According to GGA-PBEsol, Cd replacing Pd (site 2 of 4) in Pd₉NiSn₂ (P4/mmm) (2.78% Cd) (remark: doubtful) has a ΔV/V (per-atom volumes) of 0.814 %.
According to HISS, a (100) slab of InAl₄N₅ (I4̄) (7.1 Å film) has a conduction band minimum below the vacuum level of 4.64 eV.
According to r²SCAN, Fe₆Ga₂Al (C2/m) has an average volume per atom of 12.5 A^3/atom.
According to r²SCAN, Ir replacing Ru in SrRu₂O₆ (P3̄1m) (1 in 6) has a lattice parameter a of 5.230 Å, a c lattice constant of 5.240 Å, an average distance from the dopant site to its 6 nearest neighbors of 1.954 Å and a ΔV/V (per-atom volumes) of 1.352 %.
According to r²SCAN, Ru₂Ni₆Si₃Ge (Pm) has an average volume per atom of 11.7 A^3/atom.
According to DFT-LDA, a (112̄0) slab of Zr₂Sn (P6₃/mmc) (10.0 Å film) (remark: doubtful) has a density of states N(E) averaged over approximately EF ± 0.2 eV of 0.783 states/eV per atom.
According to HSE06+D3(BJ), Hf4SeS3Te4 (Cm) (remark: doubtful: it includes the strain energy of another functional's geometry) has a formation energy referenced to the P2/m phases of HfSTe and HfSeTe of 1.827 meV/atom.
At the GAM level, Mn replacing Ti (6-fold site) in Ti₃Fe₄P₄ (Immm) (1 in 9) (remark: doubtful: the cells may be in different spin or electronic states, so their differences needn't come from the stated change) shows a density of states N(E) averaged over approximately EF ± 0.4 eV of 0.784 states/eV per atom, a DOS spin polarization near EF of -17.62 % and a net spin magnetic moment per cell of 10.11 Bohr magnetons.
According to GGA-PBEsol, Sn₄GeSi₃ (R3m) (remark: doubtful: the average over energy may be far from the value at the Fermi level itself, and can even change the other way) has a density of states N(E) averaged over approximately EF ± 0.4 eV of 0.218 states/eV per atom.
According to HSE, HfTi₃N₄Se₂ (Cm) (remark: doubtful: it includes the strain energy of another functional's geometry) has a formation energy referenced to the P3̄m1 phases of Ti₂N₂Se and Hf₂N₂Se of 19.37 meV/atom.
According to r²SCAN, a (001) slab of BaCuAs (P2₁3) (6.6 Å film) has an ionization potential of 2.72 eV.
According to r2SCAN+SOC, a (100) slab of Y₆SiTe₃S₂ (C2/m) (10.0 Å film) has a work function of 2.86 eV.